Computed values

Formula  Symmetry  Case  Theory  Remark  Result
HfSnSe₃  P2₁/m, No. 11  2D sheet, layer count 2  r²SCAN+rVV10  -  cleavage energy 0.28 J/m²
Pb₈S₅Se₃  Pmm2, No. 25  neutral Se interstitial, 32-atom supercell, referenced to the pure elements  r²SCAN  -  formation energy 1.61 eV
nickel tungstate(010) surface  P2₁/c, No. 14  9.3 Å thin film  vdW-DF-cx  -  electron affinity 6.03 eV
GaIn₅As₂Sb₄(100) surface  C2, No. 5  20.1 Å thin film  r²SCAN+D3(BJ)-ATM  -  surface energy 0.55 J/m²
Mg4STe3  Pmn21  Se substituting for S, 1 in 4  PBEsol  -  substitution energy 0.37 eV
Al₈CaSr₃  Cm, No. 8  -  LDA  -  density of states within about 0.4 eV of the Fermi level 0.510 states/eV per atom
Y8P3Se4S  R-3m  -  LDA  -  density of states within about 0.4 eV of the Fermi level 0.351 states/eV per atom
Li₂FrAs(010) surface  Pmmn, No. 59  17.6 Å thin film  TM  -  electron affinity 2.09 eV
La₂GeI₂  R3̄m, No. 166  2D sheet, layer count 2  rVV10  doubtful  hole mass (harmonic mean over directions) 0.316 m_e
CuIn  P63/mmc  Sn substituting for In, 1 in 12  HSE12s  doubtful  density of states within about 0.4 eV of the Fermi level 0.335 states/eV per atom
Zn₄Cr  -  film, in (110) orientation,, thickness ≈ 13 Å, indexed as {210} in the underlying cubic cell, Cd substituted for the outermost Zn  HSE06  -  net magnetic moment 0.77 μB per atom
LiY3  P63/mmc  -  r²SCAN  -  density of states within about 0.4 eV of the Fermi level 1.547 states/eV per atom
CrMo₂NbN₄  P3m1, No. 156  O substitutional on N (next to 6 Mo), 1 of 16 replaced  MS0  -  density of states within about 0.4 eV of the Fermi level 0.524 states/eV per atom
ZnHg₂Cd₂Se₅(100) surface  I4̄m2, No. 119  4.2 Å thin film  r²SCAN  -  electron affinity 3.94 eV
SnW₂TaS₈  Imm2, No. 44  neutral interstitial Li atom, 24-atom supercell, referenced to the pure elements  LDA  doubtful: it includes the strain energy of another functional's geometry  formation energy -1.93 eV
CuY₂Ca  P4/mmm, No. 123  -  r²SCAN  -  formation energy -0.06 eV per atom
In₂Rh₃Mg  Cmmm, No. 65  -  PET-OMAD-S (machine-learned potential)  without LO-TO splitting  highest zone-center phonon frequency 291 cm⁻¹
scandium(III) selenide  P3̄m1, No. 164  2D sheet, layer count 2  LDA  -  ionization potential 6.44 eV
VPd2  Immm  (100) surface, 9.4 Å film  HISS  -  density of states within about 0.2 eV of the Fermi level 0.539 states/eV per atom
NiPt₃W  C2/c, No. 15  -  EAM (force field)  doubtful: it relaxed to a cell whose proportions differ from the given one's by over 8%; without LO-TO splitting  highest zone-center phonon frequency 232 cm⁻¹
InSiTe₃  P3̄1m, No. 162  Bi substitutional on Si, Bi doping level: 8.33%  r²SCAN+D3(BJ)  doubtful  net spin moment of the cell 0.500 μB; largest spin moment on one atom 0.094 μB
Ru₄Zr₅Sc  P4/mmm, No. 123  -  PET-OMat-S (machine-learned potential)  -  formation energy -0.48 eV per atom
anti-rutile dititanium nitride(110) surface  -  6.9 Å thin film  BEEF-vdW  -  work function 3.71 eV
Al₅RhRu₄  -  film, in (110) orientation,, thickness ≈ 9 Å, indexed as {310} in the underlying cubic cell, Ga substituted for the outermost Al  HSE06  -  work function 4.21 eV
AlCuMo₃Nb₃  R3, No. 146  Pt substitutional on Cu, 1 of 4 replaced  r²SCAN  -  lattice constant a 7.133 Å; lattice constant c 8.706 Å; mean distance from the doped site to its 12 nearest neighbours 2.843 Å; change in volume per atom 0.537 %
cation-ordered rock salt lithium orthoniobate  -  S substitutional on O (next to 3 Li and 3 Nb), 1 of 16 replaced  PBEsol  -  calculated widest gap near the Fermi level 3.111 eV; calculated gap between filled and empty levels 3.111 eV
Al₂Ga₃P₅(100) surface  C2, No. 5  12.9 Å thin film  r²SCAN+D3(BJ)  doubtful: it includes the strain energy of another functional's geometry  surface energy 1.64 J/m²
D019 InNi₃  -  Cu substitutional on Ni, 1 of 18 replaced  PBEsol  -  density of states within about 0.4 eV of the Fermi level 1.172 states/eV per atom; spin polarisation near the Fermi level -11.07 %; largest spin moment on one atom 0.122 μB
FeNi5  P4/mmm  (110) surface, 5.2 Å film  HSE06  -  calculated band gap 0.00 eV
Al₆Ag(001) surface  I4/mmm, No. 139  13.7 Å thin film  r²SCAN+D4  -  work function 4.42 eV
Bi₂Mn₂Ba  I4/mmm, No. 139  -  HSE06  not the ground state  net magnetic moment 1.89 μB per atom
WTi₃  Cmcm, No. 63  neutral W vacancy defect, tungsten-rich, 32 atoms/cell  BEEF-vdW  doubtful: it includes the strain energy of another functional's geometry  formation energy 1.36 eV